Calculated properties

Ga4PAs2Sb (P3m1), substitutional tin on the antimony site (site 1 of 2), 1 out of 6; r²SCAN; lattice constant a: 4.026 angstrom; c: 26.80 angstrom; doped-site bond distance d_avg, averaged over the 4 nearest neighbours: 2.561 angstrom; relative change in volume per atom: -0.226 %
Cu2TeCl6 (R-3); HSE06+D3; lattice constant a: 6.504 angstrom; c: 18.67 angstrom; density ρ: 3.404 g/cc; mean nearest-neighbour (NN) spacing: 2.283 angstrom; mean interlayer spacing ⟨d⟩: 6.223 angstrom
V2W (I4/mmm), Ti substituting for V, 1 in 18; r²SCAN; lattice constant a: 3.062 angstrom; c: 9.096 angstrom; doped-site bond distance d_avg, averaged over the 8 nearest neighbours: 2.688 angstrom; relative change in volume per atom: 0.839 %
WSTe (P1), substitutional antimony on the tellurium site (site 1 of 4), 1 out of 8; r²SCAN+rVV10; lattice constant a: 3.352 angstrom; unit-cell parameter b: 5.788 angstrom; c: 13.88 angstrom; doped-site bond distance d_avg, averaged over the 3 nearest neighbours: 2.764 angstrom; relative change in volume per atom: -0.792 %
Pb2SSe (P4mm), substitutional nitrogen on the sulfur site, 1 out of 8; GGA-PBEsol; lattice constant a: 4.230 angstrom; c: 5.979 angstrom; doped-site bond distance d_avg, averaged over the 6 nearest neighbours: 2.788 angstrom; relative change in volume per atom: -1.775 %
Ti3Co5 (Cmmm), substitutional scandium on the titanium site (10-fold site), 1 out of 12; GGA-PBEsol; lattice constant a: 6.406 angstrom; unit-cell parameter b: 7.656 angstrom; c: 3.873 angstrom; doped-site bond distance d_avg, averaged over the 10 nearest neighbours: 2.580 angstrom; relative change in volume per atom: 0.989 %
B2 RuAl, substitutional palladium on the ruthenium site, 1 out of 16; r²SCAN; lattice constant a: 2.985 angstrom; doped-site bond distance d_avg, averaged over the 8 nearest neighbours: 2.630 angstrom; relative change in volume per atom: 0.237 %
Ti2Co (Fd-3m), substitutional magnesium on the titanium site (6-fold site), 1 out of 16; r²SCAN; lattice constant a: 11.18 angstrom; doped-site bond distance d_avg, averaged over the 6 nearest neighbours: 2.562 angstrom; relative change in volume per atom: 0.370 %
Fe2Pt5Ge (Pbam), substitutional bismuth on the germanium site, 1 out of 4; GGA-PBEsol; lattice constant a: 5.463 angstrom; unit-cell parameter b: 10.95 angstrom; c: 3.902 angstrom; doped-site bond distance d_avg, averaged over the 12 nearest neighbours: 2.834 angstrom; relative change in volume per atom: 2.460 %
CdHg7S4Se4 (Pm), Cu substituting for Hg (site 4 of 7), 1 in 14; r²SCAN; lattice constant a: 7.360 angstrom; unit-cell parameter b: 4.222 angstrom; c: 14.07 angstrom; doped-site bond distance d_avg, averaged over the 4 nearest neighbours: 2.375 angstrom; relative change in volume per atom: -2.597 %
HfTiMo2N4 (C2/m); r²SCAN; lattice constant a: 12.30 angstrom; unit-cell parameter b: 2.937 angstrom; c: 5.062 angstrom; density ρ: 9.436 g/cc; mean nearest-neighbour (NN) spacing: 2.177 angstrom; interaxial angle β in the conventional cell: 114.1 °
NbMoS4, sheet, under +4% of biaxial strain in its plane; GGA-PBEsol; lattice constant a: 3.363 angstrom; unit-cell parameter b: 5.833 angstrom; z_max − z_min of the atomic positions: 3.026 angstrom
V3C2 (R-3c); r²SCAN; lattice constant a: 5.061 angstrom; c: 13.75 angstrom; density ρ: 5.777 g/cc; mean nearest-neighbour (NN) spacing: 1.995 angstrom; shortest interatomic contact: 1.995 angstrom
MoSTe (P-6m2); r²SCAN+D3(BJ); lattice constant a: 3.338 angstrom; c: 13.24 angstrom
Sn2Ge4SeTe5 (Pm), substitutional lead on the germanium site (next to 6 Te), 1 out of 8; r²SCAN; lattice constant a: 4.571 angstrom; unit-cell parameter b: 4.248 angstrom; c: 18.80 angstrom; doped-site bond distance d_avg, averaged over the 6 nearest neighbours: 3.185 angstrom; relative change in volume per atom: 2.409 %
ZrCr2Al4 (I4/mmm); r²SCAN; lattice constant a: 6.457 angstrom; c: 4.996 angstrom